- Al2 Ga1 In2 Sb5(100) slab (I-4m2, tetragonal), 8.9 Å thick film: r²SCAN γ_surf 0.53 J/m²
- Sc3PdGa2 (P4/mmm): r²SCAN mean density of states in a window of roughly ±0.2 eV centred on E_F 0.394 states/eV per atom